Simulation summary

Compound & Method & Remark & Thermochemical threshold Eth(0 K) [eV] \\
\hline
the gas-phase ion-pair formation e⁻ + AlMe2 → AlMe⁺ + CH3⁻ + e⁻ & CCSD(T)//ωB97X-D3(BJ) & not checked against measurements & 9.61 \\